Simulation summary

Within r²SCAN+rVV10, a 4-atom Rh cluster on α-cristobalite SiO2(101) with 4.9 NH2 per nm² (lowest heaped or upright form) (remark: may include a change of the surface itself; the surface is metastable, as it has a lower form) is found to have a minimum Rh-Rh interatomic distance in the cluster of 2.39 Å, a shortest bond length to surface H of 2.12 Å, a cluster net charge from Bader analysis of -0.13 e, a net Hirshfeld spin moment of the cluster of 0.0 μ_B and an adhesion energy from a single-point free-cluster reference at the supported geometry (positive if bound) of 2.75 eV.